{"compound": "protonolysis reaction AlF2I(g) + HI(g) → AlFI2(g) + HF(g)", "method": "PW6B95-D3(BJ)//ωB97X-D3(BJ)", "remark": "the same calculation in ωB97M-V missed its lab check on activation energies; the saddle lies below the separated products", "enthalpy barrier at 298 K with respect to the free reactants on the singlet potential energy surface [kJ/mol]": -3.8}
{"compound": "dissociation of adsorbed HCOOH into adsorbed HCOO and H on Ir(111) at an EtCp precoverage of 1.2 nm⁻²", "system": "A = 1.61 nm²", "method": "RPBE//rev-vdW-DF2", "remark": "not checked against measurements", "reaction energy with each species adsorbed separately [eV]": -0.40}
{"compound": "boron nitride", "space_group": "P63/mmc", "system": "layered hexagonal, shear on the (0001) plane toward [1-100], all other stress components held at zero", "method": "optB88-vdW", "Cauchy shear stress τ under 9.2% shear deformation [GPa]": 0.32, "Cauchy shear stress τ under 9.6% shear deformation [GPa]": 0.31, "Cauchy shear stress τ under 10.5% shear deformation [GPa]": 0.28, "Cauchy shear stress τ under 14% shear deformation [GPa]": 0.00}
{"compound": "hydroxylated α-cristobalite SiO2(101) (single silanols, 4.9 OH/nm²)", "system": "gain peak (mostly the bend of CH bonded to two C and Hf) in the infrared difference spectrum (after less before, reacting groups only, field normal to the surface, 20 cm-1 line width) of the step O-H* + HfCp2Cl2 → O-Hf(C5H5)2Cl* + HCl, simulation cell of 1.6 nm²", "method": "r2SCAN+rVV10", "remark": "such values missed their lab check in r2SCAN+rVV10; the product may have lower forms", "wave number (harmonic) [cm-1]": 1473}
{"compound": "alpha-Al2O3", "space_group": "R-3c", "system": "Ca on Al's site next to a vacancy of O, in its lowest form at each charge", "method": "DD-r2SCAN", "remark": "not checked against measurements", "ΔV_rel (q = -1, E_F = E_V) [Å3]": 9.5, "ΔV_rel (q = -1, E_F = E_C) [Å3]": 1.4, "dΔE_f/dε for (001) in-plane biaxial strain (positive in tension), q = -1, ε_F = 0 at the VBM [meV/%]": -411, "strain derivative of the defect formation energy for uniaxial stress along [100] (tensile strain positive), charge state -1, E_F at the VBM, minimum over defect orientations [meV/%]": -147, "maximum strain derivative of the defect formation energy over orientations, uniaxial tension along [100], charge state -1, Fermi level at the VBM [meV/%]": -140}
{"compound": "cleavage of SiH2I2* into SiHI2* + H* on a NiSi2(111) slab terminated by Si and pre-covered by 1.7 PF3 per nm²", "system": "A = 1.15 nm²", "method": "RPBE//rev-vdW-DF2", "remark": "not checked against measurements; an adsorbed state may be short-lived", "reaction energy with each species adsorbed separately [eV]": -0.91}
{"compound": "O vacancy near the interface of SiO2 on Si0.5Ge0.5(001) strained to Si", "system": "5.7 Å into the amorphous SiO2 from interface 1, total charge 0, reaction: Si-Si + H2 → Si-H + H-Si", "method": "r2SCAN", "remark": "one path at one site in one model; the reactants have a lower arrangement; not checked against measurements", "activation energy of the forward reaction [eV]": 1.67, "energy change of the reaction (products minus reactants) [eV]": -1.73}
{"compound": "clean Ru(0001) surface", "system": "band of the symmetric Ru-O stretch of O bonded to three Ru (the higher in wavenumber of 2 such; one mode per cell) at the reacting site after the step RuO4 → RuO3* + O*, simulation cell of 1.0 nm²", "method": "rev-vdW-DF2", "remark": "not checked against measurements; the product may have lower forms", "per-cell infrared absorption intensity for light polarized normal to the surface [km/mol]": 1.5}
{"compound": "monoclinic hafnium dioxide", "system": "Ag(i), charge 0, spin 1/2, about C1 symmetry, nucleus: O with 3 Hf at 2.03 to 2.15 Å, 2.56 Å from the atom with the most spin", "method": "HSE06", "remark": "this charge is never the stable one; the sign means little, as η is near 1", "¹⁷O nuclear quadrupole coupling e²Qq/h [MHz]": 0.76, "quadrupolar asymmetry parameter η_Q": 0.92}
{"compound": "a-InZnO (In:Zn = 5:1)", "system": "In atom (bonded to 6 O; 3.63 Å from the defect) at an O vacancy (charge +2; the missing O was bonded to 2 In and 1 Zn; nearest metals Zn at 2.1 Å, In at 2.5 Å, In at 2.5 Å, Zn at 2.6 Å and In at 3.4 Å)", "method": "LAK on r2SCAN geometries", "remark": "such values missed their lab check, which had only other elements; a learned potential made the glass; the sign means little, as η is near 1", "¹¹⁵In nuclear quadrupole coupling constant (C_Q) [MHz]": -134}
{"compound": "a-InGaO (In:Ga = 2:1)", "system": "O atom (bonded to 2 In and 1 Ga; 3.81 Å from the defect) at interstitial H (charge -1; as a hydroxyl; nearest metals In at 2.8 Å, In at 2.9 Å, Ga at 2.9 Å, In at 3.0 Å and In at 3.1 Å)", "method": "r2SCAN", "remark": "such values missed their lab check; a learned potential made the glass; metals trap two of the electrons, and in HSE06 such forms are almost never as stable as charge +1; includes a lasting rearrangement of the glass", "C_Q(¹⁷O) [MHz]": 4.02, "η_Q": 0.57}
{"compound": "(Be, Hf)-codoped GaN in the rocksalt structure (4.17% and 4.17% of cation sites, respectively)", "system": "σ = 0, single SQS configuration, Ga44Be2Hf2N48", "method": "HSE06 on r2SCAN+rVV10 geometries", "remark": "the same calculation in r2SCAN+rVV10 missed its lab check", "energy above the wurtzite phase [meV per formula unit]": 861.3}
{"compound": "intermediate in the gas-phase ligand metathesis BBr3 + AlI3 → BBr2I + AlBrI2", "system": "spin multiplicity 1, containing both the breaking and the forming bonds", "method": "ωB97X-D3(BJ)", "B–Br distance (bond broken in the reaction) [Å]": 2.12, "B-Br MBO (bond broken on reaction)": 0.81, "Al–I distance (bond broken in the reaction) [Å]": 2.59, "Al-I MBO (bond broken on reaction)": 0.78, "r(B–I) for the bond made in the reaction [Å]": 2.31, "bond order (Mayer) of the B–I bond formed on going from reactants to products": 0.83}
{"compound": "hafnon (hafnium(IV) silicate)", "system": "vanadium dopant on a hafnium site, total magnetization (μB): 0 for q = +1, 1 for q = 0", "method": "HSE06", "mass-weighted atomic displacement between the relaxed +1 and 0 charge states [amu^½ Å]": 1.70, "largest atomic displacement between the +1 and 0 charge states [Å]": 0.10}
{"compound": "metallic rhodium", "space_group": "Fm-3m", "system": "(210) slab, stepped surface with (110) terraces, unreconstructed", "method": "r2SCAN+rVV10 on rescaled PBEsol geometries", "remark": "not checked against measurements; run without spin, though a magnetic state lies lower", "surface energy σ [J/m2]": 3.2}
{"compound": "amorphous In-Ga-Zn oxide (In:Ga:Zn = 1:2:1)", "system": "O atom (bonded to 2 Ga and 1 Zn; 3.01 Å from the defect) at interstitial H (charge -1; as a hydroxyl; nearest metals Zn at 2.2 Å, Ga at 2.2 Å, In at 2.7 Å, Zn at 2.8 Å and Ga at 3.1 Å)", "method": "r2SCAN", "remark": "such values missed their lab check; a learned potential made the glass; metals trap two of the electrons, and in HSE06 such forms are almost never as stable as charge +1", "C_Q(¹⁷O) [MHz]": 3.15, "η_Q": 0.34}
{"compound": "α-quartz GeO2", "space_group": "P3121", "system": "F on O's site next to Y on Ge's site, charge -1, spin 1/2, about C1 symmetry, nucleus: O with 2 Ge at 1.74 to 1.79 Å, 1.79 Å from the atom with the most spin", "method": "PBEsol on HSE06 geometries", "remark": "this charge is never the stable one", "isotropic ¹⁷O HFCC [MHz]": -85.7, "anisotropic ¹⁷O hyperfine coupling constant b (A∥ = a + 2b) [MHz]": -23.2, "¹⁷O nuclear quadrupole coupling e²Qq/h [MHz]": -6.54, "Voronoi spin population of the atom [electrons]": 0.148}
{"compound": "gaseous Al(NEtMe2)", "system": "name: (ethyldimethylamine)aluminium", "method": "binary-encounter-Bethe (BEB) theory on G0W0 levels//ωB97X-D3(BJ)", "remark": "not checked against measurements", "Maxwellian electron-impact ionization rate coefficient at T_e = 2 eV [m³/s]": 5.9e-15, "Maxwellian electron-impact ionization rate coefficient at T_e = 3 eV [m³/s]": 1.9e-14, "Maxwellian electron-impact ionization rate coefficient at T_e = 5 eV [m³/s]": 6e-14, "Maxwellian electron-impact ionization rate coefficient at T_e = 10 eV [m³/s]": 1.9e-13}
{"compound": "gaseous In(vinyl)2", "system": "name: divinylindium", "method": "binary-encounter-Bethe (BEB) theory on G0W0 levels//ωB97X-D3(BJ)", "remark": "this method missed its lab check", "peak total electron-impact ionisation cross-section [Å²]": 15.6}
{"compound": "elemental silicon", "system": "In(Si)-Ni(i), total magnetic moment 1 μB for q = 0 and 0 μB for q = -1, metastable configuration at q = 0", "method": "DD-r2SCAN", "remark": "depends on the cell's size", "mass-weighted atomic displacement between the relaxed 0 and -1 charge states [amu^½ Å]": 0.64, "largest atomic displacement between the 0 and -1 charge states [Å]": 0.05}
{"compound": "a-GaZnO (Ga:Zn = 1:2)", "system": "Ga atom (bonded to 4 O; 3.55 Å from the defect) at an O vacancy holding two H (charge +2; as one H on metal and a hydroxyl; the missing O was bonded to 1 Ga and 3 Zn; nearest metals Zn at 1.7 Å, Zn at 2.0 Å, Zn at 2.9 Å, Ga at 3.0 Å and Zn at 3.1 Å)", "method": "HSE06 on r2SCAN geometries", "remark": "such values missed their lab check; a learned potential made the glass; includes a lasting rearrangement of the glass; the sign means little, as η is near 1", "⁷¹Ga quadrupole coupling C_Q (eQV_zz/h) [MHz]": -9.0}
{"compound": "low-k organosilicate glass (SiCOH) with a 1:1 CH3:Si ratio (Si22C22O33H66 supercell)", "system": "reaction Si-CH3 + H2S → Si-SH + CH4 of one molecule with one Si-CH3 bond, averaged over 3 representative bonds", "method": "rev-vdW-DF2 on r2SCAN+rVV10 geometries", "remark": "the same calculation in r2SCAN+rVV10 missed its lab check on reaction energies; the glass is a bond-switching model", "E_products − E_reactants (free molecule and empty glass as reactants, byproduct removed to the gas phase) [eV]": -0.65}
{"compound": "the aqueous cleavage of the Ga-P bond of Ga(OH)2(H2O)-PH2 (a cluster model of GaP) by H3PO4", "system": "2 further explicit waters, etchant at 1 mol/L, a path on which the metal first binds the new group", "method": "PBE0-D3(BJ)/SMD//B3LYP-D4", "remark": "this method missed its lab check; in ωB97M-V/SMD it lies below a neighboring minimum, so is no barrier from that side; includes the metal's uptake of water; the metal may hold too few waters", "Gibbs energy ΔG of the Ga–P bond-breaking transition state TS3 at 25 °C referenced to infinitely separated reactants [kJ/mol]": -22.1}
{"compound": "glassy Ga2O3", "system": "Ga atom (bonded to 5 O; 2.64 Å from the defect) (the lower in coupling of 2 such) at an O vacancy holding two H (charge +2; as one H on metal and a hydroxyl; the missing O was bonded to 3 Ga; nearest metals Ga at 1.7 Å, Ga at 2.1 Å, Ga at 2.9 Å, Ga at 3.3 Å and Ga at 3.4 Å)", "method": "r2SCAN", "remark": "such values missed their lab check; a learned potential made the glass", "⁷¹Ga quadrupole coupling C_Q (eQV_zz/h) [MHz]": -23.8, "η_Q": 0.09}